With HSE06@PBE, we obtain for Li₂TeO₃ (#15) (-2.4% biaxial strain in the (001) plane) a calculated band gap of 4.54 eV.
Calculations on Cs₂Se₃ (#36) with GW (G0W0@PBE) yield a calculated band gap of 1.76 eV.
Calculations on NaI (Fm-3m) with GW (G0W0@LDA) yield a calculated band gap of 5.67 eV. In experiments on it, the band gap is 5.8 eV.
Calculations on ordered ZnS₀.₅Se₀.₅ (#156) (-0.8% biaxial strain in the (0001) plane) with LAK yield a calculated band gap of 2.52 eV.
With GW (G0W0@PBE), we obtain for wurtzite MgO (P63mc) (+1.5% biaxial strain in the (0001) plane) a calculated band gap of 5.37 eV. When unstrained MgO (rock salt, Fm-3m) is measured, the band gap is 7.7 eV.
Calculations on Sb₂O₃ (#132) (on the lattice of Y2O3) with DFT-PBEsol yield a calculated band gap of 0.00 eV. When unstrained Sb2O3 (senarmontite, Fd-3m) is measured, the band gap is 4.2 eV.
With PBE0, we obtain for ordered GeS₀.₃₇₅Se₀.₂₅Te₀.₃₇₅ (#12) (at 1.5 GPa) a calculated band gap of 0.81 eV.
Calculations on spinel ZnIn2O4 (Fd-3m) (+1% biaxial strain in the (001) plane, other dimensions held) with HSE06@PBE yield a calculated band gap of 2.52 eV.
Calculations on GeSi₂O₆ (#21) (+1% uniaxial strain along [001], other dimensions held) with PBE0 yield a calculated band gap of 7.34 eV.
Calculations on SnGe3Si2N8 (Pm) (+1.2% biaxial strain in the (001) plane) with HSE06@PBE yield a calculated band gap of 3.61 eV.
Calculations on Ag₂TeO₃ (#12) with HSE06@PBE yield a calculated band gap of 2.39 eV.
With r²SCANh, we obtain for ZrSi₂GeO₈ (#2) (at 12 GPa) a calculated band gap of 4.40 eV.